Calculated properties

- oxygen vacancy with incorporated fluorine near the interface between amorphous Al2O3 and the amorphous InGaZnO4 beneath it, distance from interface 1 into the amorphous Al2O3: 0.6 Å: HISS (remark: one site in one model; a lower structure may be missing; not checked against measurements) F binding energy with E_F at the valence band edge of a-InGaZnO4 (free-atom reference, positive = bound) 1.56 eV, binding energy with respect to atomic F (positive = exothermic binding) at E_F = E_V + E_g/2 of amorphous InGaZnO4 3.34 eV, energy released on binding a free F atom, with the Fermi level at the conduction-band minimum of amorphous InGaZnO4 5.11 eV
- oxygen vacancy with incorporated fluorine near the interface between amorphous SiO2 and the amorphous InGaZnO4 beneath it, distance from interface 1 into the amorphous SiO2: 1.6 Å: HISS (remark: one site in one model; a nearby site is lower; a lower state of another sort isn't counted; includes a wider rearrangement of the stack; not checked against measurements) binding energy E_b referenced to an isolated F atom, positive for a bound state, with the defect charge unchanged at +1 8.42 eV